{"compound": "zircon-type ZrSiO4", "system": "substitutional Y on the Zr site adjacent to interstitial H, charge 0, atom: Y with 8 O at 2.20 to 2.52 Å, part of the defect", "method": "r2SCAN", "Bader charge of Y (ground state) [e]": 2.30}